compound, case, method, remark, result
Si on Ga's site with added H near the interface of Al2O3 on Al0.25Ga0.75N(0001), "3.4 Å into the Al0.25Ga0.75N from interface 1, the Ga face, (0001), of Al0.25Ga0.75N against Al2O3", HISS, one site in one model; a metastable level in HSE06; the passivant doesn't stay bonded at the defect; the same calculation in HSE06 missed its lab check, "ε(+2/+1) − E_VBM, Al0.25Ga0.75N 3.51 eV; ε(+1/0) − E_VBM, Al0.25Ga0.75N 2.76 eV"
interstitial H near the interface of SiO2 on the polar faces of Al0.25Ga0.75N, "0.0 Å into the amorphous SiO2 from interface 2, the N face, (000-1), of Al0.25Ga0.75N against SiO2, bonded to 1 O at charge +1, bonded to 1 N at charge -1", TASK, "one site in one model; the H stays a proton, with its electrons on the stack's own atoms; its depth differs with its charge; the same calculation in HSE06 missed its lab check", "ε(+1/-1) − E_VBM, Al0.25Ga0.75N 2.83 eV"
an N dangling bond (backed by two Si and one Ga) near the interface of Si3N4 on the polar faces of Al0.25Ga0.75N, "1.3 Å into the amorphous Si3N4 from interface 1, the metal face, (0001), of Al0.25Ga0.75N against Si3N4", TASK, one site in one model; one charge is only metastable; the glass itself may hold the carrier; the carrier is trapped on other atoms nearby; the same calculation in HSE06 missed its lab check, "ε(0/-1) − E_VBM, Al0.25Ga0.75N 0.66 eV"